## LaRu2Si2N (I4/mmm), +3% uniaxial strain along [110]
DFT (LDA) results
D(E) averaged from about 0.2 eV below to about 0.2 eV above EF: 0.262 states/eV per atom
strain energy: 7.467 meV per atom
uniaxial stress (tension positive): 5.297 GPa

## SrRuIrAs2 (I-4m2), fixed BaRuIrAs2 cell
DFT-r2SCAN results
D(E) averaged from about 0.2 eV below to about 0.2 eV above EF: 0.372 states/eV per atom
unscreened plasma energy averaged over polarisation directions: 3.274 eV
in-plane Drude plasma frequency: 3.656 eV
Drude ħω_p (c-axis component): 2.331 eV
(ρλ)_avg over directions: 22.98 10⁻¹⁶ Ω m²
(ρλ)_ab: 19.63 10⁻¹⁶ Ω m²

## ZrZnAl2 (P4/mmm)
LDA (VWN) results
D(E) averaged from about 0.2 eV below to about 0.2 eV above EF: 0.253 states/eV per atom

## IrNi2ZnB (P4/mmm)
OFR2 results
D(E) averaged from about 0.2 eV below to about 0.2 eV above EF: 0.247 states/eV per atom

## TiTa4 (R-3m), -3.6% isotropic strain within the (0001) plane
PBEsol+SOC results
D(E) averaged from about 0.2 eV below to about 0.2 eV above EF: 1.582 states/eV per atom

## Pd7In (I4/mmm)
DFT-r2SCAN results
D(E) averaged from about 0.2 eV below to about 0.2 eV above EF: 1.166 states/eV per atom

## TiCrNiAl (F-43m), under uniaxial strain of -2.4% in the [001] direction
AM05 results
D(E) averaged from about 0.2 eV below to about 0.2 eV above EF: 1.444 states/eV per atom
mean Fermi velocity ⟨vF⟩: 1.243 10⁵ m/s
spin polarisation near the Fermi level: -75.74 %
maximum site-projected spin moment: 1.022 Bohr magnetons
strain energy: 2.779 meV per atom
uniaxial stress (tension positive): -3.127 GPa

## Ca3PN3 (P4/mmm)
DFT (LDA) results
D(E) averaged from about 0.2 eV below to about 0.2 eV above EF: 0.385 states/eV per atom

## A15 Cr3Si, -3.6% (001) biaxial strain, out-of-plane dimension fixed
DFT-r2SCAN results
D(E) averaged from about 0.2 eV below to about 0.2 eV above EF: 0.585 states/eV per atom
strain energy: 67.22 meV per atom
half-trace of the in-plane stress tensor (compression negative): -29.13 GPa

## ordered TaSi1.5Ge0.5C2 (I-4m2), -4.5% (110) biaxial strain, out-of-plane dimension fixed
MS-PBEl results
D(E) averaged from about 0.2 eV below to about 0.2 eV above EF: 0.508 states/eV per atom
strain energy: 71.63 meV per atom
half-trace of the in-plane stress tensor (compression negative): -20.32 GPa

## AuCu3Zn4 (P4/mmm)
DFT-PBEsol results
D(E) averaged from about 0.2 eV below to about 0.2 eV above EF: 0.251 states/eV per atom

## Co4Ga3Ge (P4/mmm), uniaxial [110] strain of +1%, laterally clamped
HSE12s results
D(E) averaged from about 0.2 eV below to about 0.2 eV above EF: 0.343 states/eV per atom
spin polarisation near the Fermi level: -38.70 %
maximum site-projected spin moment: 2.010 Bohr magnetons
strain energy: 0.056 meV per atom
uniaxial stress (tension positive): 0.727 GPa

## GaB3N2Sb2 (Imm2)
vdW-DF-cx results
D(E) averaged from about 0.2 eV below to about 0.2 eV above EF: 0.203 states/eV per atom

## ordered In0.25Ga0.75Y (P4/mmm)
MGGAC results
D(E) averaged from about 0.2 eV below to about 0.2 eV above EF: 0.371 states/eV per atom

## MgSrRh4 (F-43m)
DFT-r2SCAN results
D(E) averaged from about 0.2 eV below to about 0.2 eV above EF: 1.026 states/eV per atom
unscreened plasma energy averaged over polarisation directions: 4.829 eV
(ρλ)_avg over directions: 9.011 10⁻¹⁶ Ω m²

## SrPt5 (P6/mmm), +1.2% isotropic strain within the (10-10) plane
DFT-r2SCAN results
D(E) averaged from about 0.2 eV below to about 0.2 eV above EF: 0.585 states/eV per atom
strain energy: 4.993 meV per atom
half-trace of the in-plane stress tensor (compression negative): 3.568 GPa